Simulation summary

At the r2SCAN meta-GGA level, La1 Rh4 Si4 Y1 (space group P4/mmm) shows a ħω_p of 3.74 eV, an rms Fermi velocity ⟨v_F²⟩^(1/2) of 4.39 ×10⁵ m/s, a resistivity–mean free path product (ρλ) of 18.4 ×10⁻¹⁶ Ω m², a lowest plasma frequency ωp of 3.46 eV, a largest principal value of ωp of 4.25 eV and a figure of merit ρλ along the optimal transport axis of 16.9 ×10⁻¹⁶ Ω m².

According to r2SCAN meta-GGA, Ca1 Cu2 O4 (space group I41/amd) has an absolute value of eQV_zz/h at the copper nucleus of 78.3 MHz, a highest zero-field quadrupole resonance frequency of the Cu nuclei of 39.4 MHz, a principal component of the electric field gradient at the oxygen site of -11.4 ×10²¹ V/m², an asymmetry parameter η of the O EFG tensor of 0.16, an absolute value of eQV_zz/h at the oxygen nucleus of 7.05 MHz and a highest zero-field quadrupole resonance frequency of the O nuclei of 2.11 MHz.

At the r2SCAN meta-GGA level, Hf4 Mn5 V3 (space group Amm2) shows a shear modulus of 69.5 GPa, a Young's modulus of 172 GPa, a Poisson coefficient of 0.24, a calculated density of 10 g/cm^3, a bulk modulus of elasticity of 110 GPa and an elastic anisotropy (universal index) of 0.30.

At the r2SCAN meta-GGA level, Ca1 Mn4 S8 (space group R-3m) shows a net magnetization of 0.33 μB per atom.